First-principles data

| Formula | Symmetry | Case | Method | Remark | Result |
|---|---|---|---|---|---|
| monoclinic MgSb2 | No. 11 | (010) surface, t_film = 4.0 Å | PBEsol | - | surface energy σ 0.5 J/m2 |
| tetragonal InLiO2 | No. 141 | (110) surface, t_film = 7.7 Å | rVV10 | doubtful: it includes the strain energy of another functional's geometry | surface energy σ 1.6 J/m2 |
| orthorhombic ReS2TaTe2 | No. 44 | (110) surface, t_film = 5.1 Å | PBE | - | calculated VBM–CBM gap 0.0 eV |
| tetragonal CuW | No. 123 | neutral V_W, (001)-oriented, in-plane biaxial strain of -3%, supercell size 32 atoms | LDA | - | mean density of states in a window of roughly ±0.4 eV centred on EF 0.649 states/eV per atom |